Simulation summary

gas-phase reaction SiCl3(CH2CH2CH3) + Si(OH)3(Si(OH)3) → Si(OH)3(SiCl2(CH2CH2CH3)) + SiCl(OH)3, second reactant: a molecular model of an oxygen vacancy, which is an Si-Si bond; surface modeled: silica by r²SCAN-D4//ωB97X-D3(BJ) (remark: not checked against measurements; another of the model's groups binds in the highest saddle, which may lie too low) → activation enthalpy at 298 K (from separated reactants, singlet path) 183.4 kJ/mol
the reaction Ni(Cp)* → Ni(cyclo[CCHCHCHCH])* + H* on Si-terminated NiSi2(111) by r²SCAN+rVV10//rev-vdW-DF2 (remark: the same calculation in rev-vdW-DF2 missed its lab check) → activation barrier from the adsorbed reactant 1.97 eV
θ-aluminum oxide (No. 12), diffusion of the Mg(Al)-V(Al) complex, path: the lowest for long-range travel along one line, charge -4 by DFT (r2SCAN) (remark: the pair may not be bound; not checked against measurements) → migration barrier 2.63 eV
[Ru(C6H4N3)(H2O)5]+ in water, octahedral, singlet, ligand bound by 1 ring N; ligand, in any protonation state: benzotriazole by ωB97M-V/SMD//B3LYP-D4 with no outer waters → Wiberg bond order from Ru to the ligand's ring N 0.54, lowest Wiberg bond order from Ru to water 0.22, highest Wiberg bond order from Ru to water 0.29
low-density amorphous structure of InGaZnO4 at 5.24 grams per cubic centimetre, O atom (bonded to 1 In and 2 Ga; 2.85 Å from the defect) at an O vacancy holding one H (charge +1; as H on metal; the missing O was bonded to 2 Ga and 1 Zn; nearest metals Ga at 1.8 Å, Ga at 1.9 Å, Zn at 2.6 Å, Zn at 3.0 Å and Zn at 3.2 Å) by DFT (r2SCAN) (remark: such values missed their lab check; a learned potential made the glass) → quadrupole coupling C_Q of ¹⁷O 6.82 MHz, field-gradient asymmetry η 0.55
the gas-phase ion-pair formation e⁻ + OsBr → Os⁺ + Br⁻ + e⁻ by ωB97M-V//ωB97X-D3(BJ) (remark: not checked against measurements; includes a large, rough spin-orbit shift) → thermochemical threshold energy at 0 K 8.20 eV
Mg-doped monoclinic Hf0.5Zr0.5O2 (P21/c) with Mg on 6.25% of cation sites and charge-compensating vacancies on 3.12% of O sites, 0% biaxial strain relative to the polar phase's (001) plane, lowest-energy orientation for this phase, one Hf15Zr15Mg2O62 SQS cell by r²SCAN+rVV10 → effective coordination number of Mg 5.7, mean bond length of Mg 2.105 Å, effective coordination number of Hf 6.6, mean bond length of Hf 2.119 Å, effective coordination number of Zr 6.5, mean bond length of Zr 2.132 Å
α-gallium(III) oxide, Mg(i) by hybrid DFT (HSE06) → distance from the Mg atom to its nearest neighbour, O (charge +2) 2.00 Å
interstitial oxygen in amorphous indium gallium zinc oxide (In:Ga:Zn = 10:1:1), at a site where it rests at charge 0 as a peroxide ion, with O bonded to Ga at 1.86 Å, In at 2.40 Å, and O bonded to Zn at 2.19 Å, In at 2.20 Å, In at 2.22 Å, Fermi level at the conduction band minimum, against ½O2 by DFT (r2SCAN) (remark: a learned potential made the glass; not checked against measurements, and a related check on crystals missed; a single hole may be bound too weakly; one site in one model) → formation energy (charge -1) -0.18 eV
cobalt impurity at the CSL Σ9 (221)[1-10] symmetric tilt boundary in fcc copper, 1 solute atom per 0.77 nm² by DFT (r2SCAN) (remark: not checked against measurements) → free-surface segregation energy from a substitutional site in bulk Cu (negative if bound) (solute at its most stable site on either fracture surface) 0.00 eV
C6H18N4 in water, singlet; ligand, in any protonation state: triethylenetetramine by B3LYP-D4/C-PCM with 12 explicit outer waters → mean number of hydrogen bonds donated to the outer waters 1.3, mean number of hydrogen bonds accepted from the outer waters 4
the gas-phase dissociative ionization e⁻ + SnFBr → SnF⁺ + Br + 2 e⁻ by ωB97M-V//ωB97X-D3(BJ) (remark: not checked against measurements) → thermochemical threshold energy at 0 K 10.61 eV
gaseous (diethylamino)silane (SiH3(NEt2)), C atom (bonded to 3 H and C; one of 2 alike), isolated molecule by PBEsol ΔSCF on r²SCAN+rVV10 geometries → core-level C 1s binding energy (from the vacuum level, calibrated to one measured line) 290.51 eV, core-level C 1s binding-energy shift (relative to C bonded to 4 H in gaseous CH4) -0.33 eV
gaseous MnO2Cl, name: chlorodioxomanganese by ωB97X-D3(BJ) (remark: a ground state's spin is unsure) → Hirshfeld charge on the Mn atom 0.59 e, Hirshfeld charge on each O atom -0.22 e, Hirshfeld charge on the Cl atom -0.14 e, Hirshfeld spin population on the Mn atom 1.98, Hirshfeld spin population on each O atom -0.04, Hirshfeld spin population on the Cl atom 0.10
single gas-phase pair of neutral Al and Cd atoms, lowest electronic state found, head-on collision, vs. center-of-mass energy by scalar-relativistic CCSD(T) (remark: not checked against measurements) → distance of closest approach (at 1000 eV) 0.529 Å, distance of closest approach (at 3000 eV) 0.3576 Å
Al(CH3)3(a) → Al(CH3)2(a) + CH3(a) on the nickel (111) surface by harmonic transition-state theory on RPBE//rev-vdW-DF2 (remark: it probably has a faster way to split; no saddle, as the path falls straight to the products) → log10 of the forward rate constant in s⁻¹ (200 °C) 12.3, log10 of the forward rate constant in s⁻¹ (300 °C) 12.2, log10 of the forward rate constant in s⁻¹ (400 °C) 12.2, log10 of the backward rate constant in s⁻¹ (300 °C, per site at unit coverages) 8.9, log10 of the reaction probability per collision from the gas (300 °C) -4.5